Calculations on MgZnO2 (Pmc21) with Ce on 6.25% of the Zn sites (1.3×10²¹ cm⁻³) (ordered alloy, periodic array of neutral dopants, at the undoped r2SCAN lattice, no spin-orbit coupling) with TASK on r2SCAN geometries (remark: not checked against measurements) yield a majority-channel Ce d-level centroid in the conduction band, E − E$_{VBM}$ of 7.01 eV, a low-energy edge of the majority-spin cerium d level in the conduction band, referenced to the valence band top of 6.80 eV, an upper band edge of the majority-channel Ce d states in the conduction band relative to the VBM of 7.26 eV, a filling of the majority-spin cerium d level in the conduction band of 0.0 % and a Ce weight of the majority-spin Ce d level in the conduction band of 61 %.